SrCaCu2Si2 in P4mm | HSE06 hybrid DFT | density of states within about 0.2 eV of the Fermi level: 0.383 states/eV per atom | shear modulus (Hill average): 36.07 GPa | Young's modulus (Hill average): 88.48 GPa | elastic constant C11: 129.5 GPa | elastic constant C12: 16.09 GPa | elastic constant C13: 35.12 GPa
ZrTiGeS6 in P3m1 | r2SCAN+D3(BJ) | volume: 20.4 Å³ per atom